{"compound": "LaMg2Pd2Sn2", "space_group": "R-3m", "method": "r2SCAN meta-GGA", "ε2 at 0.5 eV excluding the intraband (Drude) term": 50, "ε2 at 0.75 eV excluding the intraband (Drude) term": 43, "ε2 at 1 eV excluding the intraband (Drude) term": 22, "ε2 at 1.25 eV excluding the intraband (Drude) term": 13, "ε2 at 1.5 eV excluding the intraband (Drude) term": 9.0, "ε2 at 2 eV excluding the intraband (Drude) term": 9.8}
{"compound": "Ga2Sc6CN", "space_group": "Fm-3m", "method": "r2SCAN meta-GGA", "interband ε2 averaged over 800–2500 nm": 7.9}